Simulation summary

Formula; System; Theory; Remark; Segregation energy relative to a substitutional site in bulk Mo (negative = favorable segregation) [eV]
Bi at the Σ5 (210)[001] symmetric tilt grain boundary in bcc Mo; substituting on the most open Mo site, one solute atom per 0.89 nm²; r²SCAN; this method missed its lab check; -1.48